formula	symmetry	theory	result
intermetallic VMn3Ru4	No. 47	r2SCAN	absorption of a small sphere in water (400 to 700 nm) 8.3 μm²/μm³; absorption of a small sphere in water (700 to 1350 nm) 3.6 μm²/μm³
Na2ZrGeSe4	P2/m	r2SCAN	formation energy -1.19 eV/atom
indium fluoride InF	No. 57	r²SCAN+rVV10	mean Bader basin volume (In) 24.5 Å³; mean Bader basin volume (F) 13.1 Å³
HfPt6Zn5	Cmmm	r2SCAN	mean Bader basin volume (Hf) 11.5 Å³; mean Bader basin volume (Pt) 18.9 Å³; mean Bader basin volume (Zn) 10.6 Å³
cesium cobalt chloride Cs3CoCl7	No. 14	HSE06	computed band gap 1.21 eV
NaCuHfSe2S	No. 63	r²SCAN + SOC	valence spin splitting 0.00 meV; valence spin splitting coefficient α 0.00 eV Å; conduction spin splitting 0.00 meV; conduction spin splitting coefficient α 0.00 eV Å
Ni3Se8	R-3	r2SCAN	magnetic moment 0.09 μB/atom
palladium scandium oxide PdSc3O6	No. 148	r2SCAN	energy above hull 71 meV/atom; cohesive energy 6.29 eV/atom; density 4.69 g/cm³
C12H12CoN8O2	No. 14	r²SCAN+rVV10	hole mass (along c) 1.9 m_e; hole mass (along b) 4.0 m_e
scandium titanium nickel silicide Sc2TiNi4Si4	No. 71	r2SCAN	electrons per atom (filled shells, Sc 3d) 2.0; band centre from the Fermi level (filled shells, Sc 3d) -2.40 eV; electrons per atom (filled shells, Ti 3d) 3.0; band centre from the Fermi level (filled shells, Ti 3d) -1.79 eV; electrons per atom (filled shells, Ni 3d) 8.9; band centre from the Fermi level (filled shells, Ni 3d) -2.38 eV
lanthanum iridium tin arsenide LaIr2SnAs	No. 129	r2SCAN	interband ε2 (3 eV) 12; interband ε2 (5 eV) 9.5
intermetallic CoAu3Zn4	No. 123	r2SCAN	mean Bader basin volume (Co) 12.7 Å³; mean Bader basin volume (Au) 19.8 Å³; mean Bader basin volume (Zn) 11.5 Å³
Ti4AlPN2	P-6m2	r2SCAN	nearest neighbours (Ti–N) 2.09 Å; nearest neighbours (Ti–P) 2.47 Å; nearest neighbours (Ti–Al) 2.84 Å
Co2(AsO4)(OH)	No. 58	r²SCAN+U	energy above hull 0.0 meV/atom; density 4.20 g/cm³
gold niobium sulfide AuNb2S4	No. 156	r²SCAN+rVV10	mean Bader charge (Au) 0.23 e; mean Bader charge (Nb) 1.63 e; mean Bader charge (S) -0.88 e
Y3CrAl3Si2	P-62m	r2SCAN	volume 19.6 Å³/atom
intermetallic Sc3Pt2Ga4	No. 12	r2SCAN	plasma frequency 3.25 eV; rms Fermi velocity 4.96 ×10⁵ m/s; resistivity times mean free path 24.2 ×10⁻¹⁶ Ω m²; lowest plasma frequency 2.87 eV; highest plasma frequency 3.52 eV; resistivity times mean free path along best axis 20.4 ×10⁻¹⁶ Ω m²
Tl5NpO6	C2/m	r2SCAN	hole mass (at 13° from the normal to the ab plane) 1.0 m_e; hole mass (along b) 1.2 m_e; hole mass (at 13° from a) 1.8 m_e
UCoGa5	P4/mmm	r2SCAN	reflectance (450 nm) 57 %; reflectance (550 nm) 55 %; reflectance (633 nm) 55 %; reflectance (650 nm) 56 %
Mg(H2PO4)2·4H2O	No. 2	r²SCAN+rVV10	electron mass (at 25° from the normal to the ac plane) 0.50 m_e; electron mass (across that direction) 0.51 m_e
barium silver scandium sulfide BaAgScS3	No. 11	r2SCAN	mean Bader charge (Ag) 0.25 e; mean Bader charge (Ba) 1.49 e; mean Bader charge (Sc) 1.88 e; mean Bader charge (S) -1.21 e
KDySiSe4	No. 4	r²SCAN+rVV10	electron density of states mass 2.1 m_e; effective density of conduction states at 300 K 7.5e+19 per cm³; distance to the next conduction band 0.35 eV; hole mass 1.1 m_e; hole density of states mass 2.6 m_e; effective density of valence states at 300 K 1e+20 per cm³
rhodium vanadium germanide Rh2VGe	No. 63	r2SCAN	field gradient Vzz (Rh) -2.99 ×10²¹ V/m²; field gradient's asymmetry (Rh) 0.37; field gradient Vzz (V) 0.88 ×10²¹ V/m²; field gradient's asymmetry (V) 0.35; quadrupole coupling size (V) 1.11 MHz; highest NQR line (V) 0.235 MHz
BaAuGa3	Cmcm	r2SCAN	resistivity times mean free path along worst axis 21.4 ×10⁻¹⁶ Ω m²